crystal & case & theory & remark & E$_B$(Si 2p3/2) − E$_B$(Si 2p3/2 of Si bonded to 2 F in gas-phase SiF$_2$) [eV] \\
\hline
non-crystalline SiO$_2$ carrying 4.1 OH per nm² of surface & Si atom (in F2Si; bonded to 2 F, and to O and Si of the surface) of reacted SiF2 (inserted into a surface Si-O bond), coverage 0.69 per nm² & PBEsol ΔSCF on r²SCAN+rVV10 geometries & not checked against measurements; one small patch, and a learned potential made the glass; the surface is metastable, as it has a lower form; other products may be lower & -1.86 \\